Simulation summary

ruthenium (Ru) [P63/mmc, #194], Cu_Ru at the (0001) I1 stacking fault | r2SCAN (remark: this method missed its lab check; the reference site may not be converged) | change in fault energy per 1% of sites, estimated for a dilute random solid solution -12.8 mJ/m²
a stack of Al2O3 on cation-terminated In0.5Ga0.5As(001), interface 2, the lower cation-terminated (001) face of In0.5Ga0.5As against Al2O3 | HSE06 (remark: one small model of the interface; the alloy is an ordered stand-in; this method missed its lab check) | VBO, In0.5Ga0.5As relative to a-Al2O3, Ev(In0.5Ga0.5As) − Ev(a-Al2O3) 1.93 eV | conduction band offset (CBO) of amorphous Al2O3 relative to In0.5Ga0.5As, positive if the amorphous Al2O3 CBM is higher 2.99 eV
gas-phase bond fission of Mo(O)HCl yielding MoHCl + O | ωB97M-V//ωB97X-D3(BJ) (remark: not checked against measurements) | 0 K bond dissociation energy 6.52 eV
freestanding (-111)-oriented monoclinic HfO2 (P21/c) thin film with a thickness of 5 cation layers, 2 N substituted for 3 O, 1× per 44 Å² surface cell on each side | r2SCAN+rVV10 (remark: not checked against measurements) | effective coordination number in cation layer 1 from the surface, averaged over both faces 5.5 | effective coordination number in cation layer 2 from the surface, averaged over both faces 6.8 | effective coordination number in cation layer 3 from the surface, averaged over both faces 6.7
180° wall between polar domains on the (31-40) plane of wurtzite ZnS, IDB* structure, kink-kink separation 3.5 cells, kink-mediated wall motion using the existing kinks, ε_biax = +2% (⊥ polar axis) | PBEsol (remark: not checked against measurements) | DW energy 146.3 mJ/m² | domain-wall migration barrier per unit area 58.3 mJ/m² | polarization difference across the domain wall 122.8 μC/cm²
the reaction Al(CH3)Br2* → Al(CH3)Br* + Br* on Al-terminated γ-TiAl(110) | harmonic transition-state theory on optB88-vdW//rev-vdW-DF2 (remark: the same calculation in rev-vdW-DF2 missed its lab check on barriers) | log10 k_fwd (s⁻¹) at 200 °C 11.4 | log10 k_fwd (s⁻¹) at 300 °C 11.6 | log10 k_fwd (s⁻¹) at 400 °C 11.8 | log10 of the reverse rate coefficient in s⁻¹ per surface site at 300 °C, for unit coverages of the reacting species 12.1 | log10 of the reactive sticking coefficient at 300 °C 0.0
dissociation of adsorbed CHC into adsorbed C2 and H on Pt(111) | RPBE//rev-vdW-DF2 | reaction barrier measured from the adsorbed reactant 1.62 eV
bare TiN(100), reaction Ru(EtCp)2 → C14H17Ru* + H* (by C-H scission, on the surface's metal atoms; Ru(EtCp)2 = bis(ethylcyclopentadienyl)ruthenium) at a full inhibitor layer of N,N-dimethylaniline (bound by PhNMe2 → C8H10N* + ½ H2; 2.2 per nm²), less one molecule per cell,, 1.78 nm² cell, gas at 10 Pa | transition-state theory on r2SCAN+rVV10 (remark: not checked against measurements; a higher saddle may lie on the way; an unconfirmed saddle; its electronic state is in doubt; with estimated vibrations) | Arrhenius activation energy at 250 °C, relative to the adsorbed state 2.38 eV | lg(A/s⁻¹) for the forward reaction of the adsorbed reactant, T = 250 °C 13.5 | log10 of the first-order rate constant for reaction of the adsorbed species, in s⁻¹, at 250 °C -9.4 | log10 of the rate constant of the reverse reaction in s⁻¹ at 250 °C 6.2 | lg of the reactive collision probability at the surface at 250 °C -15.6
cubic calcium fluoride, H in an interstitial position (H_i), charge state +1 | r2SCAN (remark: such values missed their lab check, which had only other elements) | initial-state F 1s core-level binding-energy shift relative to the perfect crystal, averaged over 2 atoms 1.1 Å from the defect center 2.58 eV | initial-state Ca 2p core-level binding-energy shift relative to the perfect crystal, averaged over 2 atoms 2.3 Å from the defect center 0.74 eV | initial-state F 1s core-level binding-energy shift relative to the perfect crystal, averaged over 8 atoms 3.0 Å from the defect center 0.60 eV | initial-state Ca 2p core-level binding-energy shift relative to the perfect crystal, averaged over 3 atoms 3.4 Å from the defect center 0.61 eV | initial-state F 1s core-level binding-energy shift relative to the perfect crystal, averaged over 4 atoms 4.2 Å from the defect center 0.69 eV
an isolated pair of neutral Na and Cu atoms, lowest electronic state found, head-on collision, by centre-of-mass energy | scalar-relativistic ωB97M-V (remark: not checked against measurements) | classical turning point at 1 eV 1.724 Å | classical turning point at 3 eV 1.573 Å | classical turning point at 10 eV 1.332 Å | classical turning point at 30 eV 1.101 Å | classical turning point at 100 eV 0.860 Å | classical turning point at 300 eV 0.634 Å
amorphous InGaZnO4 of low density (4.75 g/cm³), Zn atom (bonded to 4 O at 1.94 to 2.11 Å), defect-free, quenched sample 6 | r2SCAN with semicore states (remark: such values missed their lab check; a learned potential made the glass; the sign means little, as η is near 1) | nuclear quadrupole coupling constant C_Q of ⁶⁷Zn 22.7 MHz
gaseous NiBr, name: nickel monobromide | PBE0-D3(BJ)//ωB97X-D3(BJ) (remark: not checked against measurements; the double hybrid and the other functionals disagree; a ground state's spin is unsure) | adiabatic electron affinity (EA_a) 1.44 eV
SiHN(CH3)2* → SiN(CH3)2* + H* step on the Si-terminated RhSi(011) slab (MnP prototype, axes b < a < c) | r2SCAN+rVV10//rev-vdW-DF2 (remark: not checked against measurements) | reaction energy E_rxn, non-interacting separate adsorbates 0.50 eV
electron-induced heterolytic cleavage C2F3 → CF2C⁺ + F⁻ in the gas phase, parent molecule: trifluorovinyl radical | B2GP-PLYP-D3(BJ)//ωB97X-D3(BJ) (remark: not checked against measurements) | thermochemical threshold Eth(0 K) 11.88 eV
non-crystalline In–Ga–Zn oxide with [In]:[Ga]:[Zn] = 1:1:4, O atom (bonded to 1 Ga and 2 Zn; 2.92 Å from the defect) at interstitial H (charge -1; as H on metal; nearest metals Zn at 1.7 Å, In at 1.8 Å, Zn at 2.6 Å, Ga at 3.2 Å and Zn at 3.2 Å) | HSE06 on r2SCAN geometries (remark: such values missed their lab check; a learned potential made the glass; usually not the lowest form at this charge) | oxygen-17 quadrupolar coupling C_Q 5.36 MHz
non-crystalline In–Ga–Zn oxide with [In]:[Ga]:[Zn] = 4:2:3, O atom (bonded to 1 In, 1 Ga and 1 Zn at 1.83 to 2.18 Å), sample 3, generated by quenching, no defect introduced | LAK on r2SCAN geometries (remark: such values missed their lab check; a learned potential made the glass) | oxygen-17 quadrupolar coupling C_Q 3.20 MHz